{"compound": "YbRu2Ge2", "space_group": "I4/mmm", "method": "r²SCAN", "electrons per atom (filled shells, Yb 5d)": 1.7, "band centre from the Fermi level (filled shells, Yb 5d) [eV]": -3.93, "electrons per atom (filled shells, Yb 4f)": 13.6, "band centre from the Fermi level (filled shells, Yb 4f) [eV]": -0.63, "electrons per atom (filled shells, Ru 4d)": 7.5, "band centre from the Fermi level (filled shells, Ru 4d) [eV]": -2.17}
{"compound": "V12AlGe3", "space_group": "No. 47", "method": "r²SCAN", "electrons per atom (filled shells, Ge 4p)": 3.3, "band centre from the Fermi level (filled shells, Ge 4p) [eV]": -3.62}
{"compound": "MgNi5Al6", "space_group": "Cmmm", "method": "r²SCAN", "electrons per atom (filled shells, Ni 3d)": 9.0, "band centre from the Fermi level (filled shells, Ni 3d) [eV]": -2.39, "electrons per atom (filled shells, Al 3p)": 2.5, "band centre from the Fermi level (filled shells, Al 3p) [eV]": -4.39}
{"compound": "Y2ZnIn", "space_group": "No. 225", "method": "r²SCAN", "electrons per atom (filled shells, In 5p)": 2.7, "band centre from the Fermi level (filled shells, In 5p) [eV]": -1.93}
{"compound": "C12H9NO4", "space_group": "No. 2", "method": "r2SCAN+rVV10", "electrons per atom (filled shells, N 2p)": 3.6, "band centre from the valence band top (filled shells, N 2p) [eV]": -5.67}
{"compound": "TlZnAlF6", "space_group": "No. 74", "method": "r²SCAN", "electrons per atom (filled shells, Al 3p)": 0.5, "band centre from the valence band top (filled shells, Al 3p) [eV]": -4.51, "electrons per atom (filled shells, F 2p)": 5.7, "band centre from the valence band top (filled shells, F 2p) [eV]": -3.00}
{"compound": "Heusler Rh2CuSn", "space_group": "Fm-3m", "method": "r²SCAN", "electrons per atom (filled shells, Sn 5p)": 2.6, "band centre from the Fermi level (filled shells, Sn 5p) [eV]": -4.23}
{"compound": "Fr3InS3", "space_group": "No. 12", "method": "r2SCAN+rVV10", "electrons per atom (filled shells, In 5s)": 1.0, "band centre from the valence band top (filled shells, In 5s) [eV]": -5.57, "electrons per atom (filled shells, In 5p)": 1.6, "electrons per atom (filled shells, S 3p)": 5.1, "band centre from the valence band top (filled shells, S 3p) [eV]": -0.87}